DFT results

Q: What does PET-OMAD-S+D3(BJ) (machine-learned potential) give for ordered Ba0.5Sr0.5HfO3 (Fm-3m)?
A: The energy relative to the P4/mmm ordering with 33% unlike pairs is 3.522 meV per atom.